DFT results

When the (11-20) surface of HfSiC2 (space group P3m1) (8.3 Å film) is calculated with PBEsol, the ionization energy is 4.02 eV.
When the (110) surface of GaAlAs<sub>2</sub> (space group Pmn2<sub>1</sub>) (thickness t = 10.8 Å) is calculated with HSE06@PBE, the ionization energy is 5.23 eV.
When the (001) surface of rutile SnO2 (space group P42/mnm) (6.5 Å film) is calculated with r²SCAN+rVV10, the ionization energy is 7.25 eV. In experiments on SnO2 (P42/mnm), the ionisation energy is 8.6 eV.
When the (010) surface of Na2LiRh3O6 (space group C2/m) (9.4 Å film) is calculated with r²SCAN0, the ionization energy is 4.70 eV.
When the (010) surface of SnSi<sub>5</sub> (space group Imm2) (5.9 Å layer with hydrogen surface passivation) is calculated with PBE, the ionization energy is 4.35 eV.
When a (010) thin film of TiSnO<sub>4</sub> (t<sub>film</sub> ≈ 10 Å, surface ∥ parent {110}_tet) is calculated with PBE, the ionization energy is 7.11 eV.
When a 2D form of Ga<sub>2</sub>SeS (space group P3m1) (2L) is calculated with HSE06, the ionization energy is 6.10 eV.
We ran PBEsol on the (11-20) surface of Ga<sub>2</sub>Al<sub>3</sub>P<sub>2</sub>As<sub>3</sub> (space group R3m) (thickness t = 5.9 Å) and found that its ionization energy is 5.36 eV.
When a (110) thin film of ScInN<sub>2</sub> (~9 Å thick ({100} of the parent cubic lattice)) is calculated with PBEsol, the ionization energy is 3.88 eV.
When a 2D form of 12R-PbI<sub>2</sub> (1-layer slab) is calculated with LAK, the ionization energy is 6.60 eV.
We ran optB88-vdW on a sheet of HfSn2Se6 (space group C2/m) (1 layer) and found that its ionization energy is 6.23 eV.
We ran LDA on a 2D form of In<sub>2</sub>TeSe (space group Cm) (1-layer slab) (remark: doubtful) and found that its ionization energy is 5.81 eV.
When a 2D form of InGa<sub>3</sub>Te<sub>2</sub>SeS is calculated with PBE (remark: doubtful), the ionization energy is 5.36 eV.
When the (100) surface of Cu<sub>3</sub>In<sub>2</sub>AlO<sub>6</sub> (space group C2/m) (thickness t = 15.2 Å) is calculated with PBEsol, the ionization energy is 5.04 eV.
When the (001) surface of rock-salt PbSe (space group Fm-3m) (15.4 Å film) is calculated with r2SCAN, the ionization energy is 4.58 eV.
When the (11-20) surface of In<sub>4</sub>GaSb<sub>5</sub> (space group R3m) (thickness t = 9.3 Å) is calculated with PBE, the ionization energy is 4.58 eV.
When a 2D form of B<sub>6</sub>C<sub>3</sub>SeS<sub>2</sub> is calculated with SCAN (remark: doubtful), the ionization energy is 4.87 eV.
When the (10-10) surface of AlIn<sub>2</sub>Ga<sub>3</sub>As<sub>6</sub> (space group P31m) (thickness t = 6.1 Å) is calculated with RPBE, the ionization energy is 4.95 eV.
We ran PBE+D3(BJ) on a sheet of Janus PtSSe (space group P3m1) (2 layers) (remark: doubtful) and found that its ionization energy is 5.67 eV.
When a 2D form of PdPtBr<sub>2</sub>Cl<sub>2</sub> is calculated with LDA (remark: doubtful), the ionization energy is 6.28 eV.
When the (110) surface of BaSrF2Cl2 (space group Imma) (4.3 Å film) is calculated with revTPSS, the ionization energy is 7.55 eV.
When a (110) thin film of GaN (thickness ≈ 8 Å, In substituted for the outermost Ga) is calculated with WC, the ionization energy is 4.54 eV.
When a (100) thin film of HfO<sub>2</sub> (around 10 Å in thickness) is calculated with r2SCAN, the ionization energy is 7.35 eV.
When neutral V<sub>Zr</sub> in a sheet of HfZr<sub>2</sub>S<sub>6</sub> (periodic cell with 27 atoms) is calculated with PBE (remark: doubtful), the ionization energy is 6.46 eV.
When the (110) surface of zinc-blende GaP (space group F-43m) (7.7 Å film) is calculated with revPBE, the ionization energy is 5.21 eV. Experiment gives it an ionisation energy of 5.98 eV (single crystal, (110) face, 1x1 surface).
We ran PBEsol on the (11-20) surface of Hg<sub>2</sub>AsI (space group R3m) (thickness t = 4.5 Å) and found that its ionization energy is 5.64 eV.
When a 2D form of Sb<sub>4</sub>Se<sub>3</sub>S<sub>3</sub> (space group P2/m) (1-layer slab) is calculated with HSE06, the ionization energy is 5.88 eV.
We ran r²SCAN+rVV10 on a 2D form of YBi<sub>2</sub>SbS<sub>6</sub> (space group Cm) (1-layer slab) (remark: doubtful) and found that its ionization energy is 6.12 eV.
When the (110) surface of rock-salt CaTe (thickness t = 11.1 Å) is calculated with HSE06, the ionization energy is 4.63 eV.
When the (10-10) surface of AlN (thickness t = 8.1 Å) is calculated with PBEsol, the ionization energy is 5.68 eV. In the lab, AlN (P63mc) shows an ionisation energy of 9.5 eV (air-exposed epitaxial film, unchanged after sputter and anneal, synchrotron ARUPS).
We ran PBEsol on the (010) surface of brannerite-type CdV<sub>2</sub>O<sub>6</sub> (space group C2/m) (thickness t = 3.5 Å) and found that its ionization energy is 7.65 eV.
When a 2D form of Hf<sub>3</sub>S<sub>4</sub>Se<sub>2</sub> is calculated with PBEsol, the ionization energy is 5.80 eV.